First-principles data

- CoCp(CO)2 adsorbed on β-Si3N4(0001) with 6.0 NH2 and 6.0 NH per nm², coverage 0.67 per nm², intact: rev-vdW-DF2//r2SCAN+rVV10 (remark: not checked against measurements) adsorption energy (negative if bound) -0.47 eV
- AlMe3 adsorbed on α-cristobalite SiO2(101) with 4.9 single silanols per nm², molecular adsorption, coverage 0.61 nm⁻²: rev-vdW-DF2//r2SCAN+rVV10 (remark: the same calculation in r2SCAN+rVV10 missed its lab check; counts from the monomer, though the vapour can be largely dimers) adsorption energy (negative if bound) -0.96 eV
- BF3(ads) on Mo(111): r2SCAN+rVV10//rev-vdW-DF2 (remark: the same calculation in rev-vdW-DF2 missed its lab check) adsorption energy (negative if bound) -1.47 eV, formation energy (against HF(g), BH3(g) and H2(g)) -5.76 eV
- CO2/m-HfO2(-111) (clean surface), molecular adsorption, coverage 0.76 nm⁻²: ωB97M-V//r2SCAN+rVV10 adsorption energy (negative if bound) -1.52 eV
- Cr(CO)6 on OH/H-terminated Si(100)-(2×1), one of each per dimer, with the OH groups all on one side of the dimer row, molecular adsorption, coverage 0.85 nm⁻²: RPBE-D3//r2SCAN+rVV10 (remark: not checked against measurements; the clean slab may have lower forms) adsorption energy (negative if bound) -0.45 eV
- MoCl5 adsorbed on TiN(111), with a full layer of NH in the places of the next N, coverage 1.08 per nm², intact: r2SCAN+rVV10 (remark: not checked against measurements; an idealized termination) adsorption energy (negative if bound) -2.46 eV
- adsorbed ZrF4 on hydroxylated alpha-Al2O3(0001), 15.3 bridging OH/nm², molecular adsorption, coverage 0.73 nm⁻²: r2SCAN+rVV10 in VASP (remark: not checked against measurements) adsorption energy (negative if bound) -2.40 eV
- SiH2Cl2 on Si-terminated Mo3Si(110): r2SCAN+rVV10//rev-vdW-DF2 (remark: the same calculation in rev-vdW-DF2 missed its lab check; some starts fell apart, so it may be short-lived) adsorption energy (negative if bound) -1.67 eV, formation energy (against HCl(g), SiH4(g) and H2(g)) -3.33 eV
- AlClF2 adsorbed on the Al/Ni termination of NiAl(110): RPBE//rev-vdW-DF2 (remark: the same calculation in rev-vdW-DF2 missed its lab check) adsorption energy (negative if bound) -1.16 eV, formation energy (against Al(s), HCl(g), HF(g) and H2(g)) -4.47 eV
- AlMeCl2 adsorbed on hydroxylated monoclinic ZrO2(-111), with 4.5 bridging OH per nm², molecular adsorption, coverage 0.75 nm⁻²: rev-vdW-DF2//r2SCAN+rVV10 (remark: not checked against measurements; counts from the monomer, though the vapour can be largely dimers; a bond of the surface opens) adsorption energy (negative if bound) -2.91 eV
- Ta(NtBu)(NEt2)3 adsorbed on a free monolayer of MoS2, with one top S in 16 missing, molecular adsorption, coverage 0.72 nm⁻²: rev-vdW-DF2//r2SCAN+rVV10 (remark: not checked against measurements; the gap nearly closes, so it's sensitive to the cell and method) adsorption energy (negative if bound) -1.05 eV
- EtOH adsorbed on bare RuO2(110), molecular adsorption, coverage 0.85 nm⁻²: rev-vdW-DF2 (remark: the same calculation in r2SCAN+rVV10 missed its lab check) adsorption energy (negative if bound) -1.71 eV
- SF6 adsorbed on bare rutile TiO2(110), coverage 0.87 per nm², intact: RPBE-D3//r2SCAN+rVV10 (remark: not checked against measurements; depends on the slab's thickness) adsorption energy (negative if bound) -0.25 eV
- N2 on O-precovered Ru(0001) (quarter monolayer, hcp hollows, 2×2 periodicity), molecular adsorption, coverage 0.99 nm⁻²: vdW-DF2 (remark: not checked against measurements) adsorption energy (negative if bound) -0.54 eV
- SiCl4 on F-terminated wurtzite ZnO(10-10), 11.9 F per nm², molecular adsorption, coverage 0.75 nm⁻²: r2SCAN+rVV10 (remark: not checked against measurements; the surface is metastable, as it has a lower form; at best metastable, as a reacted form is lower in r2SCAN+rVV10) adsorption energy (negative if bound) -0.54 eV
- ZrI3 adsorbed on Si-terminated ZrSi2(021) (axes c < a < b): rev-vdW-DF2 (remark: this method missed its lab check) adsorption energy (negative if bound) -4.06 eV, formation energy (against Zr(s), HI(g) and H2(g)) -6.42 eV